{"compound": "amorphous Si62Zr22Al16 oxynitride with 25% N", "method": "r²SCAN+rVV10", "remark": "a learned potential made the glass", "gravimetric density [g/cc]": 3.310, "Young modulus [GPa]": 119.957, "average cation coordination number": 4.464, "mean bond length ⟨d⟩ [angstrom]": 1.827, "ΔE_f [eV/atom]": -2.592}
{"compound": "Hf-Ti-O glass (cation ratio Hf:Ti = 53:47)", "method": "r²SCAN+rVV10", "remark": "a learned potential made the glass", "gravimetric density [g/cc]": 7.041, "Young modulus [GPa]": 142.039, "average cation coordination number": 6.137, "mean bond length ⟨d⟩ [angstrom]": 2.037, "ΔE_f [eV/atom]": -3.528}
{"compound": "Te-P-Se glass (13 at.% P and 11 at.% Se, balance Te)", "method": "r²SCAN+rVV10", "remark": "a learned potential made the glass", "specific mass [g/cc]": 5.36}
{"compound": "amorphous Zn68In32 oxide", "method": "r²SCAN+rVV10", "remark": "a learned potential made the glass", "specific mass [g/cc]": 6.11}
{"compound": "silicon calcium aluminum oxide glass (Si0.52Ca0.3Al0.18O1.61)", "method": "r²SCAN+rVV10", "remark": "a learned potential made the glass", "gravimetric density [g/cc]": 2.676, "Young modulus [GPa]": 75.568, "average cation coordination number": 4.714, "mean bond length ⟨d⟩ [angstrom]": 1.960, "ΔE_f [eV/atom]": -3.157}
{"compound": "silicon aluminum magnesium oxide glass (Si0.55Al0.34Mg0.11O1.72)", "method": "r²SCAN+rVV10", "remark": "a learned potential made the glass", "gravimetric density [g/cc]": 2.558, "Young modulus [GPa]": 85.537, "average cation coordination number": 4.188, "mean bond length ⟨d⟩ [angstrom]": 1.731, "ΔE_f [eV/atom]": -3.029}
{"compound": "tin zinc germanium oxide glass (Sn0.64Zn0.25Ge0.11O1.75)", "method": "r²SCAN+rVV10", "remark": "a learned potential made the glass", "gravimetric density [g/cc]": 6.230, "Young modulus [GPa]": 117.620, "average cation coordination number": 5.398, "mean bond length ⟨d⟩ [angstrom]": 2.031, "ΔE_f [eV/atom]": -1.712}
{"compound": "Ge-S-Se glass (32 at.% S and 21 at.% Se, balance Ge)", "method": "r²SCAN+rVV10", "remark": "a learned potential made the glass", "specific mass [g/cc]": 3.99}
{"compound": "amorphous Ge29Sb19Se29Te23", "method": "r²SCAN+rVV10", "remark": "a learned potential made the glass", "specific mass [g/cc]": 5.28}
{"compound": "silicon boron aluminum oxide glass (Si0.4B0.34Al0.26O1.7)", "method": "r²SCAN+rVV10", "remark": "a learned potential made the glass", "gravimetric density [g/cc]": 2.155, "Young modulus [GPa]": 54.685, "average cation coordination number": 3.723, "mean bond length ⟨d⟩ [angstrom]": 1.591, "ΔE_f [eV/atom]": -2.840}
{"compound": "amorphous Zr51Nb49 oxide", "method": "r²SCAN+rVV10", "remark": "a learned potential made the glass", "gravimetric density [g/cc]": 5.009, "Young modulus [GPa]": 108.029, "average cation coordination number": 6.245, "mean bond length ⟨d⟩ [angstrom]": 2.068, "ΔE_f [eV/atom]": -3.236}
{"compound": "amorphous Ta61Si34Hf5 oxide", "method": "r²SCAN+rVV10", "remark": "a learned potential made the glass", "gravimetric density [g/cc]": 5.868, "Young modulus [GPa]": 80.131, "average cation coordination number": 4.994, "mean bond length ⟨d⟩ [angstrom]": 1.863, "ΔE_f [eV/atom]": -3.012}